Computed values

Within rev-vdW-DF2, In2LiSn in Fm-3m is found to have a DOS within ~0.2 eV of E_F of 0.646 states/eV per atom.
C3Si3SnTi in P3m1 was studied in DFT (LDA), where its DOS within ~0.2 eV of E_F equals 0.441 states/eV per atom and its largest single-site spin moment (m_max) equals 0.000 μB.
Within LAK, Co3NiRu4 in P4/mmm is found to have a DOS within ~0.2 eV of E_F of 0.764 states/eV per atom, a spin polarization around the Fermi energy of -41.66 % and a largest single-site spin moment (m_max) of 2.238 μB.
Cs2AuTlI6 in P4/mmm was studied in PW91, where its DOS within ~0.2 eV of E_F equals 0.316 states/eV per atom.
Within DFT (PBE), CuZn3 in P63/mmc is found to have a DOS within ~0.2 eV of E_F of 0.217 states/eV per atom.
Within DFT (r2SCAN), S4SnZr in Cmmm (cell parameters taken from VSnS4) is found to have a DOS within ~0.2 eV of E_F of 0.059 states/eV per atom.
NbZr in Cmmm was studied in DFT (PBE), where its DOS within ~0.2 eV of E_F equals 1.711 states/eV per atom and its mean magnitude of the group velocity on the Fermi surface equals 4.234 10⁵ m/s.
Within WC, IrLa2Pd3Si4 in P4mm is found to have a DOS within ~0.2 eV of E_F of 0.560 states/eV per atom.
ordered SnSe0.5Te1.5 in P3m1 (cell parameters taken from Mo2SeTe3) was studied in LAK, where its DOS within ~0.2 eV of E_F equals 0.556 states/eV per atom.
Within DFT (PBEsol), Ag3AuIn2 in P-6m2 (ε_biax = +2.4% in the (0001) plane) is found to have a DOS within ~0.2 eV of E_F of 0.222 states/eV per atom, an energy relative to the unstrained structure of 13.54 meV atom⁻¹ and a mean biaxial stress (tension positive) of 4.822 GPa.
Within rev-vdW-DF2, In2O in Pn-3m is found to have a DOS within ~0.2 eV of E_F of 0.551 states/eV per atom, an elastic modulus C11 of 58.34 GPa, an elastic modulus C12 of 38.87 GPa and an elastic modulus C44 of -13.49 GPa.
Within DFT (PBEsol), CdHfO2Se in P4/mmm is found to have a DOS within ~0.2 eV of E_F of 0.226 states/eV per atom.
WC-type MoN in P-6m2 was studied in optB88-vdW, where its DOS within ~0.2 eV of E_F equals 0.577 states/eV per atom and its mean magnitude of the group velocity on the Fermi surface equals 5.983 10⁵ m/s.
Within DFT (LDA), HfTe2 in P-3m1 is found to have a DOS within ~0.2 eV of E_F of 0.305 states/eV per atom and a mean magnitude of the group velocity on the Fermi surface of 5.167 10⁵ m/s.
Within rSCAN, MoWN2 in P4/mmm is found to have a DOS within ~0.2 eV of E_F of 0.768 states/eV per atom and a mean magnitude of the group velocity on the Fermi surface of 5.169 10⁵ m/s.
Within DFT (PBEsol), RuCu2Al6 in I4/mmm (+1.5% biaxial strain in the (001) plane) is found to have a DOS within ~0.2 eV of E_F of 0.415 states/eV per atom and a mean biaxial stress (tension positive) of 2.360 GPa.
Within optB88-vdW, CrN2Ta in P4/mmm is found to have a DOS within ~0.2 eV of E_F of 0.468 states/eV per atom, a spin polarization around the Fermi energy of 4.94 % and a largest single-site spin moment (m_max) of 2.452 μB.
CuO2Zn in R-3m was studied in DFT (PBEsol), where its DOS within ~0.2 eV of E_F equals 0.563 states/eV per atom, its mean magnitude of the group velocity on the Fermi surface equals 2.407 10⁵ m/s, its spin polarization around the Fermi energy equals -76.55 %, its largest single-site spin moment (m_max) equals 0.560 μB and its relative total energy (R3m phase taken as zero) equals 67.57 meV atom⁻¹.
Within DFT (PBEsol), CuLaPb in P63/mmc (remark: doubtful) is found to have a DOS within ~0.2 eV of E_F of 0.286 states/eV per atom.
Within WC, Pb3CGe2 in P3m1 is found to have a DOS within ~0.2 eV of E_F of 0.222 states/eV per atom.
Within PW91, Co2InNi in Cmmm is found to have a DOS within ~0.2 eV of E_F of 1.497 states/eV per atom, a mean magnitude of the group velocity on the Fermi surface of 1.930 10⁵ m/s, a spin polarization around the Fermi energy of -74.20 % and a largest single-site spin moment (m_max) of 1.193 μB.
Within rSCAN, MgB2Si2 in Pnnm is found to have a DOS within ~0.2 eV of E_F of 0.189 states/eV per atom.
TaSnS4 in P-6m2 was studied in r2SCAN+D3(BJ), where its DOS within ~0.2 eV of E_F equals 0.470 states/eV per atom.
Within DFT (PBE), TaRhIr2 in P4/mmm is found to have a DOS within ~0.2 eV of E_F of 0.392 states/eV per atom and a mean magnitude of the group velocity on the Fermi surface of 6.094 10⁵ m/s.